First-principles data

According to WC, triclinic potassium lead oxide (K4PbO4) (No. 2) (remark: doubtful: it includes the strain energy of another functional's geometry) has a formation energy of -1.28 eV/atom.